RPBE on r2SCAN geometries gives an excess La atom in non-crystalline Ti35Al15N50 (relaxed from the largest voids, site-averaged) (remark: not checked against measurements; a learned potential made the glass; an estimate, as the glass settled further at some sites) a dissolution energy relative to bulk La of -0.10 eV.
RPBE on r2SCAN geometries predicts that Ir on Ti's site in TiB2 (P6/mmm) (remark: not checked against measurements; may not be converged with the cell's size) has a solution energy of Ir relative to bulk Ir and bulk Ti of 4.90 eV.
PBEsol on r2SCAN geometries predicts that an excess Li atom in non-crystalline Ti35Al15N50 (relaxed from the largest voids, site-averaged) (remark: not checked against measurements; a learned potential made the glass) has a dissolution energy relative to bulk Li of -0.78 eV.
optB86b-vdW on r2SCAN geometries gives Cd on Nb's site in NbSi2 (P6222) (rich limits set by the pure elements or spontaneous vacancies, ignoring other compounds) (remark: not checked against measurements) a heat of solution of bulk cadmium at the Nb-rich limit of 4.22 eV and a heat of solution of bulk cadmium at the Si-rich limit of 2.62 eV.